Calculated properties

Compound  Space group  Functional  Result
Ta13Sn3  Amm2  r2SCAN  density 15.05 g/cm3; energy above the lowest-energy combination of other phases 93 meV per atom; cohesive energy Ec 7.07 eV/atom; density of states at the Fermi energy 0.71 per eV per atom
NaBaSn  Imm2  r2SCAN  ΔEf -0.54 eV/atom